amorphous HfO2 with 6.7 OH groups/nm², surface O atom (bonded to H and Hf, and to Ti of the adsorbate; level with the adsorbate-free surface's top heavy atom; one of 2 alike) beside intact adsorbed TiI4, θ = 0.84 nm⁻² / HSE06 ΔSCF on r²SCAN+rVV10 geometries (remark: its lab check passed, but had no case like this; one small patch, and a learned potential made the glass) / BE(O 1s) relative to E_vac of the surface prior to adsorption (single-line experimental calibration) 536.25 eV / oxygen 1s core-electron binding energy shift (ΔCEBE) from the same level in the substrate 1.90 eV
a-InZnO (In:Zn = 1:3), O atom (bonded to 2 In and 2 Zn; 3.28 Å from the defect) at an O vacancy with one H 2.1 Å away (charge -1; as H on metal; the missing O was bonded to 2 In and 2 Zn; the metals nearest to the vacant site are Zn at 1.7 Å, In at 2.0 Å, Zn at 2.3 Å, In at 2.6 Å and Zn at 2.6 Å) / r2SCAN (remark: not checked against measurements; a learned potential made the glass; it may ionize in a larger cell; metals trap two of the electrons, and in HSE06 such forms are almost never as stable as charge +1; without the cell's charged background, about 0.2 eV higher per unit of positive charge; with the core hole its sign may differ) / O 1s BE shift (initial state only) vs. mean O BE of the defect-free film -0.45 eV / ΔEB(O 1s, initial state) with respect to the same site in the defect-free cell -0.16 eV